Within r2SCAN, orthorhombic Mn3Fe [Cmmm] is found to have a lightness (L*) of 82, a CIELAB a* of -2, a b* of 1 and a C* value in CIELAB color space of 2.